low-density amorphous structure of InGaZnO4 at 5.53 grams per cubic centimetre, In atom (with a share of the trapped electrons; neighbours O at 2.14, 2.16 and 2.18 Å; nearest metal Zn at 2.54 Å; 2.04 Å from the defect) at an O vacancy holding one H (charge -1; as H on metal; the missing O was bonded to 2 In, 1 Ga and 1 Zn; nearest metals Zn at 1.6 Å, In at 2.0 Å, In at 2.7 Å, Ga at 3.3 Å and Zn at 3.4 Å) / LAK ΔSCF on r2SCAN geometries (remark: not checked against measurements; a learned potential made the glass; metals trap two of the electrons, and in HSE06 such forms are almost never as stable as charge +1; includes a lasting rearrangement of the glass; without the cell's charged background, about 0.2 eV higher per unit of positive charge) / In 3d core-level binding energy shift relative to the In average in the defect-free film -0.39 eV
amorphous HfO2 on amorphous InGa3Zn2O8, In atom (bonded to 7 O at 2.16 to 2.44 Å; 2.4 Å into the amorphous InGa3Zn2O8 from the interface) in a stack / r2SCAN ΔSCF on HSE06 geometries (remark: atoms' shifts narrowly missed their lab check; one small model of the interface) / indium 3d binding energy minus its average over the interior of the amorphous InGa3Zn2O8 layer 0.18 eV
amorphous HfO2 on amorphous In2O3, In atom (bonded to 5 O at 2.09 to 2.19 Å; 2.6 Å from the defect's centre; 2.4 Å into the amorphous In2O3 from the interface) at an O vacancy with added 2 H (charge +4; 2.1 Å into the amorphous In2O3 from the interface) in a stack / r2SCAN ΔSCF on HSE06 geometries (remark: atoms' shifts narrowly missed their lab check; one small model of the interface; the passivant doesn't stay bonded at the defect) / In 3d BE shift (reference: mean peak position inside the amorphous In2O3, defect absent) 0.27 eV
amorphous indium gallium zinc oxide with an atomic ratio of In:Ga:Zn = 5:1:3, In atom (neighbours O at 2.17, 2.19, 2.23, 2.25 and 2.35 Å; H at 1.82 Å; nearest metal Zn at 3.08 Å; 1.82 Å from the defect) at an O vacancy holding two H (charge 0; as two H on metals; the missing O was bonded to 2 In and 1 Zn; nearest metals In at 2.1 Å, In at 2.1 Å, Zn at 2.2 Å, In at 3.2 Å and Zn at 3.2 Å) / LAK ΔSCF on r2SCAN geometries (remark: not checked against measurements; a learned potential made the glass) / In 3d core-level binding energy shift relative to the In average in the defect-free film 0.06 eV
amorphous In-Zn oxide (In:Zn = 1:5), In atom (with a share of the trapped electrons; neighbours O at 2.09, 2.19 and 2.22 Å; nearest metal Zn at 2.75 Å; 2.31 Å from the defect) at interstitial H (charge -1; as a hydroxyl; nearest metals In at 2.3 Å, Zn at 2.4 Å, Zn at 2.5 Å, Zn at 2.5 Å and Zn at 2.6 Å) / LAK ΔSCF on r2SCAN geometries (remark: not checked against measurements; a learned potential made the glass; metals trap two of the electrons, and in HSE06 such forms are almost never as stable as charge +1; without the cell's charged background, about 0.2 eV higher per unit of positive charge) / In 3d core-level binding energy shift relative to the In average in the defect-free film -0.26 eV
amorphous In-Zn oxide (In:Zn = 1:2), In atom (with a share of the trapped electrons; neighbours O at 2.16, 2.16 and 2.28 Å; nearest metal Zn at 2.73 Å; 3.01 Å from the defect) at interstitial H (charge -1; as a hydroxyl; nearest metals In at 2.6 Å, Zn at 2.7 Å, In at 2.8 Å, Zn at 2.8 Å and Zn at 2.9 Å) / r2SCAN ΔSCF (remark: not checked against measurements; a learned potential made the glass; metals trap two of the electrons, and in HSE06 such forms are almost never as stable as charge +1; includes a lasting rearrangement of the glass; without the cell's charged background, about 0.2 eV higher per unit of positive charge) / In 3d core-level binding energy shift relative to the In average in the defect-free film 0.26 eV
amorphous indium gallium zinc oxide with an atomic ratio of In:Ga:Zn = 2:1:1, In atom (with a share of the trapped electrons; neighbours O at 2.13, 2.16, 2.17 and 2.39 Å; nearest metal Zn at 2.88 Å; 1.91 Å from the defect) at an O vacancy (charge 0; the missing O was bonded to 2 In and 2 Zn; nearest metals Zn at 1.6 Å, In at 1.9 Å, In at 2.2 Å, Zn at 2.4 Å and In at 3.5 Å) / HSE06 ΔSCF on r2SCAN geometries (remark: not checked against measurements; a learned potential made the glass) / In 3d core-level binding energy shift relative to the In average in the defect-free film 0.04 eV
amorphous indium gallium zinc oxide with an atomic ratio of In:Ga:Zn = 5:1:6, In atom (with a share of the trapped electrons; neighbours O at 2.08, 2.16, 2.27 and 2.30 Å; nearest metal Ga at 2.85 Å; 1.77 Å from the defect) at an O vacancy (charge 0; the missing O was bonded to 1 In, 1 Ga and 2 Zn; nearest metals Ga at 1.7 Å, In at 1.8 Å, Zn at 1.9 Å, Zn at 2.8 Å and Zn at 2.9 Å) / HSE06 ΔSCF on r2SCAN geometries (remark: not checked against measurements; a learned potential made the glass) / In 3d core-level binding energy shift relative to the In average in the defect-free film -0.81 eV
non-crystalline In-Ga oxide of metal composition In:Ga = 3:1, In atom (with a share of the trapped electrons; neighbours O at 2.11, 2.11, 2.26 and 2.42 Å; nearest metal Ga at 2.74 Å; 1.66 Å from the defect) at an O vacancy holding one H (charge -1; as H on metal; the missing O was bonded to 3 In and 1 Ga; nearest metals Ga at 1.3 Å, In at 1.7 Å, In at 2.6 Å, In at 2.6 Å and In at 3.7 Å) / r2SCAN ΔSCF (remark: not checked against measurements; a learned potential made the glass; metals trap two of the electrons, and in HSE06 such forms are almost never as stable as charge +1; without the cell's charged background, about 0.2 eV higher per unit of positive charge) / In 3d core-level binding energy shift relative to the In average in the defect-free film -0.63 eV
amorphous indium gallium zinc oxide with an atomic ratio of In:Ga:Zn = 2:1:2, nearest metal to an H on metal at an O vacancy holding one H (charge -1; with two electrons trapped on metals) / LAK ΔSCF on r2SCAN geometries (remark: not checked against measurements; a learned potential made the glass; without the cell's charged background, about 0.2 eV higher per unit of positive charge; most sites may ionize in a larger cell; some sites aren't minima in HSE06; some sites include a lasting rearrangement of the glass; most sites are probably less stable than at charge +1) / In 3d XPS binding-energy shift from the element's average in the defect-free film (mean over 5 In-occupied sites) -0.10 eV / lowest In 3d binding energy shift among 5 In sites with respect to the In average in the defect-free film -0.30 eV / In 3d core-level binding energy shift relative to the In average in the defect-free film (maximum over 5 sites where the atom is In) 0.21 eV
amorphous indium gallium zinc oxide with an atomic ratio of In:Ga:Zn = 10:1:1, In atom (neighbours O at 2.08, 2.11, 2.11, 2.24, 2.29 and 2.52 Å; nearest metal Ga at 3.18 Å; 2.52 Å from the defect) at interstitial H (charge +1; as a hydroxyl; nearest metals In at 2.5 Å, In at 2.6 Å, In at 2.7 Å, In at 2.9 Å and In at 3.1 Å) / r2SCAN ΔSCF (remark: not checked against measurements; a learned potential made the glass; includes a lasting rearrangement of the glass; without the cell's charged background, about 0.2 eV higher per unit of positive charge) / In 3d core-level binding energy shift relative to the In average in the defect-free film 0.29 eV
non-crystalline In-Zn oxide of metal composition In:Zn = 2:1, In atom (neighbours O at 2.05, 2.15, 2.17 and 2.24 Å; H at 1.92 Å; nearest metal In at 3.11 Å; 1.92 Å from the defect) at an O vacancy holding one H (charge -1; as H on metal; the missing O was bonded to 3 In; nearest metals In at 2.0 Å, In at 2.0 Å, In at 2.2 Å, In at 3.3 Å and In at 3.8 Å) / HSE06 ΔSCF on r2SCAN geometries (remark: not checked against measurements; a learned potential made the glass; the structure isn't a minimum in HSE06; it may ionize in a larger cell; metals trap two of the electrons, and in HSE06 such forms are almost never as stable as charge +1; includes a lasting rearrangement of the glass; without the cell's charged background, about 0.2 eV higher per unit of positive charge) / In 3d core-level binding energy shift relative to the In average in the defect-free film 0.11 eV
amorphous In-Ga oxide (In:Ga = 1:1), In atom (neighbours O at 2.04, 2.06, 2.09 and 2.23 Å; H at 1.87 Å; nearest metal Ga at 3.00 Å; 1.87 Å from the defect) at an O vacancy holding one H (charge +1; as H on metal; the missing O was bonded to 3 In; nearest metals In at 2.0 Å, In at 2.1 Å, In at 2.5 Å, Ga at 3.2 Å and In at 3.5 Å) / HSE06 ΔSCF on r2SCAN geometries (remark: not checked against measurements; a learned potential made the glass; without the cell's charged background, about 0.2 eV higher per unit of positive charge) / In 3d core-level binding energy shift relative to the In average in the defect-free film 0.15 eV
indium monophosphide (InP), silicon-for-phosphorus substitution (SiP), charge -1, atom: In with 1 Si at 2.53 Å and 3 P at 2.58 Å, 2.5 Å from the defect / PBEsol ΔSCF on r2SCAN geometries (remark: such values missed their lab check, which had only other elements; one k-point can split like atoms by about 0.3 eV) / ΔEB(In 3d) relative to the perfect crystal -0.57 eV
amorphous Al2O3 on amorphous InGaZnO4, In atom (bonded to 5 O at 2.14 to 2.22 Å; 0.6 Å into the amorphous Al2O3 from the interface) in a stack / PBEsol ΔSCF on HSE06 geometries (remark: atoms' shifts narrowly missed their lab check; one small model of the interface; the band offset between the layers probably has the wrong sign) / indium 3d binding energy minus its average over the interior of the amorphous InGaZnO4 layer 0.14 eV / initial-state contribution to the In 3d core-level shift relative to the mean line inside the amorphous InGaZnO4 -0.05 eV / final-state (relaxation) component of the In 3d chemical shift referenced to the mean peak position inside the amorphous InGaZnO4 0.19 eV
amorphous In-Ga-Zn oxide (In:Ga:Zn = 1:3:6), In atom (neighbours O at 2.03, 2.08, 2.19, 2.46, 2.48 and 2.50 Å; nearest metal Ga at 3.16 Å), defect-free, quenched sample 4 / r2SCAN ΔSCF (remark: not checked against measurements; a learned potential made the glass) / In 3d core-level binding energy shift relative to the In average in the defect-free film 0.42 eV